Simulation summary

With HSE06, we obtain for the (100) EuI2 surface (Pnma, #62) (12.1 Å slab) a VBM depth below vacuum of 5.77 eV.
With HSE06, we obtain for the (11-20) AuAgCa2As2 surface (P-6m2, #187) (8.8 Å slab) a VBM depth below vacuum of 4.42 eV.